{"compound": "AlCu₂Mo", "space_group": "F4̄3m", "method": "RPBE", "formation energy per atom [eV atom⁻¹]": 0.2}
{"compound": "MgZnSiGeO6", "space_group": "R3", "system": "+3% biaxial strain in the (0001) plane", "method": "PET-OMat-S+D3(BJ) (machine-learned potential)", "strain energy Es [meV/atom]": 24.13, "average of the two in-plane principal stresses (tension taken as positive) [GPa]": 13.06}
{"compound": "ordered SnS₁.₇₅Se₀.₂₅", "space_group": "R3m", "system": "+2.4% [112̄0] uniaxial strain", "method": "mBJ", "calculated Eg [eV]": 1.6}
{"compound": "TaWTe4", "system": "sheet, +1% biaxial strain in its plane", "method": "LDA+SOC", "vacuum work function [eV]": 5.1}
{"compound": "Al₂LuLaO₆", "space_group": "I4̄2m", "system": "(001) biaxial strain, ε = +3%", "method": "DFT-r2SCAN", "calculated min. direct gap [eV]": 4.617}
{"compound": "AlGaSc₂N₄", "space_group": "P4/mmm", "method": "DFT-PBEsol", "unit-cell edge length a [Å]": 3.060, "unit-cell edge length c [Å]": 8.718, "density [g/cc]": 4.935, "average nearest-neighbour interatomic distance [Å]": 2.137}
{"compound": "NaCl-type thallium bromide", "method": "PET-MAD-S 1.6 (machine-learned potential)", "bulk modulus [GPa]": 19, "measured": "TlBr (Pm-3m): bulk modulus = 21.6 GPa"}
{"compound": "ordered Ta₀.₅Nb₀.₅C", "space_group": "Fd3̄m", "method": "DFT-PBE", "DOS near EF (about ±0.4 eV) [states/eV per atom]": 0.339, "ΔE vs. R3̄m order [meV/atom]": -0.004}
{"compound": "SnSiGe2", "space_group": "P-4m2", "system": "-1% uniaxial strain along [100]", "method": "rSCAN", "strain energy Es [meV/atom]": 0.956, "σ_uniaxial (tensile > 0) [GPa]": -1.242}
{"compound": "Cd2Hg2S3Se", "space_group": "P3m1", "method": "DFT (LDA)", "lowest ω_opt(Γ) (< 0 if imaginary) [cm-1]": 16.73}
{"compound": "Sn₂CuAu", "space_group": "P3m1", "system": "+1% [0001] uniaxial strain", "method": "PET-OMat-S (machine-learned potential)", "strain energy Es [meV/atom]": 0.608, "σ_uniaxial (tensile > 0) [GPa]": 0.868}
{"compound": "Sc₂Cs₂SO₃", "space_group": "R3̄m", "method": "DFT-PBE", "mean atomic volume [Å³/atom]": 28}